First-principles data

With LAK, we obtain for aluminum substituting for silicon (next to 4 Si) in ordered Sn0.25Ge0.125Si0.625 [#160] (1/20 substitution) (remark: doubtful: it includes the strain energy of another functional's geometry) a substitution energy E_sub of 0.34 eV.
With PET-OMat-S (machine-learned potential), we obtain for gallium substituting for zinc in ZnO [#216] (1/16 substitution) a substitution energy E_sub of -0.19 eV.
Calculations on carbon substituting for boron in Rh3LaB [#221] (1/8 substitution) with r2SCAN meta-GGA yield a substitution energy E_sub of 1.24 eV.
Calculations on bismuth substituting for titanium in SnTiS4 [#10] (1/4 substitution) with optB88-vdW (remark: doubtful: it includes the strain energy of another functional's geometry) yield a substitution energy E_sub of 4.11 eV.
With r2SCAN meta-GGA, we obtain for selenium substituting for arsenic (site 1 of 2) in Al3P2As [#1] (1/4 substitution) (remark: doubtful: it includes the strain energy of another functional's geometry) a substitution energy E_sub of 0.51 eV.
With SevenNet-l3i5 (machine-learned potential), we obtain for copper substituting for ruthenium in RuZrP [#157] (1/9 substitution) a substitution energy E_sub of 1.02 eV.
With vdW-DF-cx, we obtain for Ta substituting for Sn in ZnSnO3 [R3c] (1 in 8) (remark: doubtful: it includes the strain energy of another functional's geometry) a substitution energy E_sub of -3.92 eV.
With DFT (PBEsol), we obtain for substitutional strontium in La [#139] (1/36 substitution) a substitution energy E_sub of 0.39 eV.
With PET-OMat-S (machine-learned potential), we obtain for tungsten substituting for hafnium in Zr2HfCN2 [#107] (1/5 substitution) a substitution energy E_sub of 3.47 eV.
With DFT (PBE), we obtain for iron substituting for cobalt (site 2 of 2) in Ni2Co3Si10 [#12] (1/6 substitution) a substitution energy E_sub of 0.49 eV.
Calculations on tellurium substituting for selenium (site 2 of 6) in ZnCd4MgSe6 [#6] (1/12 substitution) with rev-vdW-DF2 (remark: doubtful: it includes the strain energy of another functional's geometry) yield a substitution energy E_sub of 0.55 eV.
With r2SCAN meta-GGA, we obtain for fluorine substituting for oxygen in rutile IrO2 (1/16 substitution) a substitution energy E_sub of 0.07 eV.
Calculations on iron substituting for copper (12-fold site) in cuprostibite (Cu2Sb) (1/16 substitution) with DFT (PBEsol) yield a substitution energy E_sub of 0.27 eV.
With PET-OMat-S (machine-learned potential), we obtain for magnesium substituting for aluminum (site 2 of 3) in Al3Ga3N5P [#156] (1/9 substitution) a substitution energy E_sub of 1.13 eV.
Calculations on lead substituting for gallium in GaAlAsBi [#160] (1/7 substitution) with DFT-LDA yield a substitution energy E_sub of 1.26 eV.
Calculations on Pb substituting for Ag in AgAuF4 [Fmmm] (1 in 4) with r2SCAN meta-GGA yield a substitution energy E_sub of -2.69 eV.
Calculations on In substituting for Sn in ScSnSe2I [I-4m2] (1 in 5) with vdW-DF-cx (remark: doubtful: it includes the strain energy of another functional's geometry) yield a substitution energy E_sub of 0.04 eV.
Calculations on lead substituting for aluminum in CaF2-type Al2Pt (1/16 substitution) with DFT (PBE) yield a substitution energy E_sub of 1.90 eV.
With DFT (PBEsol), we obtain for carbon substituting for nitrogen in Ti4BNS2 [#164] (1/4 substitution) a substitution energy E_sub of 1.57 eV.
With DFT (PBEsol), we obtain for cadmium substituting for indium (site 1 of 2) in Ga2InN3 [#8] (1/4 substitution) a substitution energy E_sub of 2.05 eV.
With DFT (PBEsol), we obtain for cobalt substituting for nickel in Al4NiPt3 [#146] (1/4 substitution) a substitution energy E_sub of 0.62 eV.
Calculations on palladium substituting for tin in anatase-type SnO2 (1/10 substitution) with MACE-MPA-0 (machine-learned potential) yield a substitution energy E_sub of 4.25 eV.
Calculations on La substituting for Ba (site 3 of 3) in Ba4Nb2O9 [P63/m] (1 in 8) with MACE-MPA-0 (machine-learned potential) yield a substitution energy E_sub of -1.73 eV.
With SevenNet-0+D3(BJ) (machine-learned potential), we obtain for copper substituting for magnesium in ordered Mg0.5Zn0.5O [#115] (doped at 1 in 8, biaxially strained by +2% in the (001) plane) a substitution energy E_sub of 5.01 eV.